r2SCAN+rVV10 predicts that substitutional Sn on the Al site (next to 6 Al and 6 Cu) in NiCu2Al2 intermetallic in R3m, rhombohedral (sublattice concentration 1/14) (remark: doubtful) has a substitution energy E_sub of 1.4 eV. PBEsol predicts that substitutional Se on the Te site in USbTe in P4/nmm, tetragonal (sublattice concentration 1/8) has a substitution energy E_sub of -0.6 eV. PET-OMat-S (machine-learned potential) gives substitutional Sn on the Al site in β-Mn-type Mo3Al2C (sublattice concentration 1/16) a substitution energy E_sub of 1.5 eV. MACE-MPA-0 (machine-learned potential) gives substitutional Ag on the Ru site (site 3 of 3) in MgY6Ru5 intermetallic in C2/m, monoclinic (sublattice concentration 1/10) a substitution energy E_sub of -0.3 eV.